First-principles data

At the DFT (PBE) level, Nb3Ru5B2 (space group #127) shows a density of 9.95 g/cm³, an energy above competing phases of -61 meV/atom, a cohesive energy of 7.18 eV/atom and a states at Fermi level of 0.22 per eV per atom.

According to DFT (r2SCAN), Th7Co3 (space group P63mc) has a magnetic moment of 0.0 μB per atom.

At the r2SCAN+rVV10 level, CsLiMn2As2 (space group #129) shows a formation energy of -0.7 eV per atom.

At the DFT (PBE) level, CaSc5Al2 (space group #38) shows a magnetic moment of 0.1 μB per atom.

According to hybrid DFT (HSE06), ZrI2Br (space group C2/m) has a computed least direct gap of 1.36 eV, a density of 4.43 g/cm³ and an energy above competing phases of 67 meV/atom.

According to DFT (r2SCAN), NiHfS2 (space group #186) has a computed least direct gap of 0.54 eV.

According to DFT (r2SCAN), CaHfNi4Si4 (space group P4/mmm) has a formation energy of -0.7 eV per atom.

At the r2SCAN+rVV10 level, elpasolite Rb2KScF6 (space group #225) shows a formation energy of -3.6 eV per atom.

At the r2SCAN+U+rVV10 level, Co2(TeO3)Cl2 (space group P21/m) shows a magnetic moment of 0.0 μB per atom.

According to r2SCAN+rVV10, Mn3ScO5H (space group #12) has a largest atomic moment of 3.84 μB, a magnetisation of 0.00 T and a lead of parallel spins over the best other order of -248 meV per magnetic atom.

According to DFT (r2SCAN), K4Cu4AlF15 (space group #6) has a magnetic moment of 0.0 μB per atom.

According to DFT (r2SCAN), ZrTaP2 (space group P63/mmc) has a density of 8.02 g/cm³, an energy above competing phases of 120 meV/atom, a cohesive energy of 6.28 eV/atom and a states at Fermi level of 0.43 per eV per atom.

According to hybrid DFT (HSE06), Rb3InS3 (space group #12) has a computed least direct gap of 3.46 eV.

At the DFT (PBE) level, TiOsSi (space group P-62m) shows a volume of 14 Å³ per atom.

When Rb2MnF5 (P4/mmm) is measured, the Curie-Weiss temperature is -400 K (magnetic susceptibility). According to r2SCAN+U fit to orders, Rb2MnF5 (space group P4/mmm) has a Curie-Weiss temperature by the fit to orders of -170 K.

According to hybrid DFT (HSE06), HgB2S4 (space group #82) has a computed least direct gap of 3.12 eV.